Simulation summary

L21 FeCo2Si, substitutional Mg impurity at the Fe site, 1/8 substitution
functional: SevenNet-0 (machine-learned potential)
substitution energy E_sub: 0.35 eV

monoclinic Sn2Ni3Cu2 [No. 8]
functional: r²SCAN
closest atom–atom distance: 2.402 Å

orthorhombic Ag6La5Sr (010) surface [No. 65], thickness t = 8.0 Å
functional: GGA-PBEsol
vacuum work function: 2.99 eV

cubic Ni2LiSi (110) surface [No. 225], thickness t = 3.9 Å
functional: optB88-vdW
calculated band gap Eg: 0.00 eV

Mg6AuZn [I4/mmm], (100) surface, 11.4 Å film
functional: r²SCAN
surface formation energy: 0.81 J/m^2

Nb2WMo4 [Fmm2]
functional: HISS
density of states within about 0.2 eV of the Fermi energy: 0.395 states/eV per atom

trigonal Sn2PtSc6 [No. 157], substitutional Ga impurity at the Sn site, 1/12 substitution
functional: GGA-PBEsol
density of states within about 0.4 eV of the Fermi energy: 1.244 states/eV per atom

tetragonal Al5NP4 [No. 82], neutral P-on-Al antisite (next to 4 P), relative to the pure elements, supercell of 30 atoms
functional: GAM
defect formation enthalpy ΔHf: 2.20 eV

rhombohedral Bi3La8Te4Se [No. 166], neutral Se-on-Te antisite (site 1 of 2), relative to the pure elements, supercell of 32 atoms
functional: optB86b-vdW
remark: doubtful: it includes the strain energy of another functional's geometry
defect formation enthalpy ΔHf: -0.31 eV

antifluorite Mg2Ge [No. 225], substitutional Mo impurity at the Mg site, 1/32 substitution
functional: TPSS
remark: doubtful: it includes the strain energy of another functional's geometry
substitution energy E_sub: 2.87 eV

tetragonal PdMoTa2 (110) surface [No. 123], thickness t = 11.4 Å
functional: r2SCAN-L
remark: doubtful: it includes the strain energy of another functional's geometry
surface formation energy: 2.19 J/m^2

hexagonal Bi2ZnLa6 (10-10) surface [No. 189], thickness t = 15.0 Å
functional: HSE06
density of states within about 0.2 eV of the Fermi energy: 1.132 states/eV per atom

tetragonal Ni2CoPtSi2 [No. 99]
functional: HSE06
density of states within about 0.4 eV of the Fermi energy: 0.401 states/eV per atom

Hf4RhPd [Cmmm], (100) surface, 9.2 Å film
functional: PET-OMat-S (machine-learned potential)
surface formation energy: 1.65 J/m^2

hexagonal GaPt2La [No. 194]
functional: BEEF-vdW
density of states within about 0.2 eV of the Fermi energy: 0.478 states/eV per atom

Hg2Zn2SeTe3 [P3m1], (11-20) surface, 4.4 Å film
functional: HSEsol
calculated direct band gap: 2.671 eV

monoclinic Sn2Ge2STe3 [No. 6], neutral S-on-Te antisite (next to 2 Ge and 1 Sn), 32-atom supercell
functional: DD-PBE0
calculated widest gap in the density of states around EF: 0.679 eV
calculated E_gap (HOMO-LUMO): 0.679 eV

tetragonal RuRb2Cl4Br2 [No. 139]
functional: GGA-PBEsol
remark: without LO-TO splitting
top zone-centre optical mode: 325 cm-1

orthorhombic Ti4Sr5BaO14 [No. 65]
functional: GGA-PBEsol
electron effective mass: 0.58 mₑ

trigonal RhCsSe2 [No. 164]
functional: r²SCAN
cell length a: 3.883 Å
lattice parameter c: 7.901 Å
crystallographic density Dx: 6.338 g/cm³
mean distance to the closest neighbouring atom: 2.795 Å
closest atom–atom distance: 2.544 Å

Li4UO5 [I4/m], (110) surface, 18.9 Å film
functional: GGA-PBEsol
valence band maximum below the vacuum level: 5.45 eV

La3MnInS7 [P63]
functional: MACE-MPA-0 (machine-learned potential)
remark: not the ground state
bulk elastic modulus: 47 GPa

rhombohedral In4Rh2Ir (10-11) surface [No. 166], thickness t = 3.8 Å
functional: GGA-PBEsol
vacuum work function: 3.83 eV

Ga4NP2As [Pm], neutral Ga-on-P antisite (site 2 of 2), 32-atom cell, from the pure elements
functional: SCAN+rVV10
remark: doubtful: it includes the strain energy of another functional's geometry
defect formation enthalpy ΔHf: 2.41 eV